Simulation summary

According to r²SCAN, Al8PAs6Sb in No. 160 has a hole mass (harmonic mean over directions) of 0.303 m_e.

According to PBEsol, KAuCdS2 in No. 13 has a computed smallest direct gap of 2.380 eV.

At the HSE06 level, La4Se3SCl4 in No. 6 (+2.4% biaxial strain in the (001) plane, other dimensions held) shows a computed smallest direct gap of 2.318 eV.

At the TPSS level, TaInS2 in No. 187 (-1.2% uniaxial strain along [0001]) shows a density of states within about 0.2 eV of the Fermi level of 0.329 states/eV per atom, a mean Fermi velocity of 5.076 10⁵ m/s, an energy relative to the unstrained cell of 1.338 meV/atom and a uniaxial stress, positive in tension of -1.729 GPa.

At the HSE06 level, Ba4Cu2AsP in No. 10 (on the lattice of Ba4Au2AsP) shows a computed band gap of 1.12 eV.

At the optB88-vdW+SOC level, WPtRh in No. 129 shows a density of states within about 0.2 eV of the Fermi level of 1.110 states/eV per atom.

According to PBEsol, Mg2PtO4 in No. 65 has a lowest optical phonon at the zone centre (negative if imaginary) of 153.1 cm⁻¹, a mean electronic relative permittivity of 4.338 and a long-wavelength refractive index (mean over directions) of 2.083.

At the TM level, Y2ScAlS6 in No. 146 shows a volume of 21.5 Å³/atom.

At the r²SCAN+rVV10 level, TiZrTaSe6 in No. 156 (+1.5% biaxial strain in the (0001) plane, other dimensions held) shows a lowest optical phonon at the zone centre (negative if imaginary) of 20.19 cm⁻¹.

At the r²SCAN level, SiTe2 in No. 122 shows a formation energy of -0.09 eV/atom.

According to r²SCAN, AgCuIn in No. 107 (remark: doubtful: it relaxed to a cell whose proportions differ from the given one's by over 8%) has a formation energy of 0.05 eV/atom.

According to HSE06, GaAl2BN4 in No. 6 has an electron effective mass of 0.40 m_e.